Calculated properties

CuIn5Y in P4/mmm / HSE06 / formation energy: -0.29 eV per atom